DFT results

rVV10 run on (110) Mo2Cr surface (I4/mmm, #139), 4.3 Å thick (remark: doubtful) finished: D(E) averaged from about 0.2 eV below to about 0.2 eV above E_F = 1.168 states/eV per atom
rVV10 run on ordered HfSSe0.5Te0.5 (P3m1, #156), Bi dopant on a Te site (Bi_Te), 1/4 substitution finished: ΔE_sub = 1.31 eV
DFT (PBE) run on InGaSc2O6 (Cm) finished: atomic volume = 12.5 Å³/atom
DFT (r2SCAN) run on YTiZr2 (P3m1, #156), Lu dopant on a Zr site (Lu_Zr) (site 2 of 6), doped with 4.17% lutetium finished: D(E) averaged from about 0.4 eV below to about 0.4 eV above E_F = 1.151 states/eV per atom
DFT (PBEsol) run on GeSb2Te4 (GST124) (R-3m, #166), (10-11) face, 7.3 Å thick finished: work function = 4.85 eV
optB88-vdW run on Ti2CN (R-3m, #166), W dopant on a Ti site (W_Ti) (next to 6 N), doped with 25% tungsten finished: D(E) averaged from about 0.4 eV below to about 0.4 eV above E_F = 0.343 states/eV per atom
DFT (PBE) run on wurtzite InP (P63mc), (10-10) surface, 3.6 Å film finished: surface formation energy = 0.41 J/m² [measured: InP (F-43m): surface energy = 0.86 J/m² ((110) face, fracture surface energy)]
DFT (PBEsol) run on MnNiF4 (Cmmm, #65) finished: cell parameter a = 6.676 Å, unit cell dimension b = 6.725 Å, lattice parameter c = 3.145 Å